We ran a mean-field microkinetic model on rev-vdW-DF2 (worse than guessing on published processes) on the Rh(C2H4)2(acac)/purge/H2O/purge cycle for thermal ALD of Rh on Rh(211) (doses: 10 Pa for 2 s then 100 Pa for 10 s, with 5 s purges, acac: acetylacetonate) (remark: this model missed its lab check; every site acts as a step edge in the model; the model has no sink for the precursor's carbon, so any that stays limits growth; saturation is unsure, as dense layers rebuild the surface; no growth of Rh, with solid C favoured; that may be false, as this functional puts deposition too far uphill; not yet steady) and found that its net Rh GPC at 100 °C is 0.086 atoms/nm².

When CuNbTe2 (P21/m) (r2SCAN structure, axes b < a < c) is calculated with r2SCAN + SOC, the average carrier speed at the Fermi level is 3.12 ×10⁵ m/s.